{"formula": "amorphous InGaZnO4 (cooled at 3 K/ps)", "case": "O atom (bonded to 1 In, 1 Ga and 2 Zn; 2.96 Å from the defect) at an O vacancy holding one H (charge -1; as H on metal; the missing O was bonded to 2 Ga and 2 Zn; nearest metals Ga at 1.6 Å, Zn at 1.7 Å, Zn at 2.0 Å, Ga at 2.5 Å and Zn at 3.4 Å)", "xc": "HSE06 on r2SCAN geometries", "remark": "such values missed their lab check; a learned potential made the glass; it may ionize in a larger cell; metals trap two of the electrons, and in HSE06 such forms are almost never as stable as charge +1", "quadrupole coupling C_Q of ¹⁷O [MHz]": 2.54}
{"formula": "amorphous 4:1:1 indium-gallium-zinc oxide", "case": "O atom (bonded to 2 In and 1 Ga; 3.74 Å from the defect) at an O vacancy (charge 0; the missing O was bonded to 2 In, 1 Ga and 1 Zn; nearest metals Zn at 1.7 Å, Ga at 2.0 Å, In at 2.4 Å, In at 2.6 Å and Ga at 3.2 Å)", "xc": "r2SCAN", "remark": "such values missed their lab check; a learned potential made the glass", "quadrupole coupling C_Q of ¹⁷O [MHz]": 3.54, "field-gradient asymmetry η": 0.41}
{"formula": "amorphous In-Ga-O with In:Ga = 1:2", "case": "O atom (bonded to 2 In and 1 Ga; 3.43 Å from the defect) at an O vacancy holding one H (charge -1; as H on metal; the missing O was bonded to 2 In and 2 Ga; nearest metals In at 1.8 Å, Ga at 2.0 Å, In at 2.1 Å, Ga at 2.5 Å and Ga at 3.7 Å)", "xc": "r2SCAN", "remark": "such values missed their lab check; a learned potential made the glass; metals trap two of the electrons, and in HSE06 such forms are almost never as stable as charge +1", "quadrupole coupling C_Q of ¹⁷O [MHz]": 6.15, "field-gradient asymmetry η": 0.23}
{"formula": "amorphous In-Zn-O with In:Zn = 2:1", "case": "O atom (bonded to 2 In and 1 Zn; 3.71 Å from the defect) at an O vacancy (charge 0; the missing O was bonded to 1 In and 3 Zn; nearest metals Zn at 1.9 Å, In at 2.2 Å, Zn at 2.3 Å, Zn at 2.3 Å and In at 3.3 Å)", "xc": "LAK on r2SCAN geometries", "remark": "such values missed their lab check; a learned potential made the glass; includes a lasting rearrangement of the glass", "quadrupole coupling C_Q of ¹⁷O [MHz]": 4.07}